| compound | symmetry | functional | result |
|---|---|---|---|
| Ni2FeSbO6 | R3 | r²SCAN | ⟨μ_spin(Fe)⟩ including induced moments 4.85 Bohr magnetons |
| In1 O4 W1 | Cmmm | r²SCAN+U | elastic stiffness C11 459 GPa; elastic stiffness C12 52.9 GPa; elastic stiffness C13 160 GPa; elastic stiffness C22 339 GPa; elastic stiffness C23 157 GPa; elastic stiffness C33 440 GPa |
| Rb2YIO6 | R-3m | r²SCAN | first-neighbor distance r(I–O) 1.88 Å; first-neighbor distance r(Y–O) 2.20 Å; first-neighbor distance r(Rb–O) 2.81 Å |
| Np1 Sb2 Se6 Tl3 | C2/m | r²SCAN+rVV10 | ⟨q_Bader⟩(Tl) 0.54 e; ⟨q_Bader⟩(Np) 1.77 e; ⟨q_Bader⟩(Sb) 1.03 e; ⟨q_Bader⟩(Se) -0.91 e |
| cesium trifluorostannate (CsSnF₃) | Pnma | r²SCAN | effective mass of electrons 1.50 mₑ |
| Ba6Y2Co4O15 | P2/c | HSE06 | calculated energy band gap 3.21 eV |
| Rh1 Sn2 Sr1 Zn1 | P4/nmm | r²SCAN | spectral position of the reflectivity minimum 740 nm; dip reflectance 54 % |
| Cl5 Rb1 Tl2 Zn1 | I4/mcm | r²SCAN | r2SCAN band gap without spin-orbit coupling 3.63 eV |
| C6H5N2NaO6 | C2 | r²SCAN+rVV10 | number of 1s electrons per hydrogen atom in filled states 0.5; VBM-referenced center of mass of the occupied H 1s partial DOS -6.38 eV |
| palladium(II) selenite (PdSeO₃) | C2/m | r²SCAN+rVV10 | number of 4d electrons per palladium atom in filled states 8.5; VBM-referenced center of mass of the occupied Pd 4d partial DOS -2.00 eV; number of 4p electrons per selenium atom in filled states 2.1; VBM-referenced center of mass of the occupied Se 4p partial DOS -6.02 eV; number of 2p electrons per oxygen atom in filled states 4.7; VBM-referenced center of mass of the occupied O 2p partial DOS -4.41 eV |
| Pd3PtBi2 | Immm | r²SCAN | imaginary part of the dielectric constant due to interband transitions at 3 eV 13; imaginary part of the dielectric constant due to interband transitions at 5 eV 7.4 |
| Ba2 O7 Sr1 Zr2 | I4/mmm | HSE06 | calculated energy band gap 4.77 eV |